## gaseous carbon tetrachloride (CCl4), Cl atom (bonded to C; one of 4 alike), isolated molecule
r²SCAN+rVV10 results
bond length Cl-C: 1.77 Å

## a-SiO2 with CH3 bonded to surface Si at 4.1 groups/nm², Cl atom (bonded to C of the surface) of reacted Cl2 (split into CH3Cl (with CH3 from the slab, with no bond to the surface) and Cl (on Si)), coverage 0.69 per nm²
r²SCAN+rVV10 results
remark: one small patch, and a learned potential made the glass; other products may be lower
bond length Cl-C (to the surface): 1.79 Å
height above the adsorbate-free surface's top heavy atom: -0.6 Å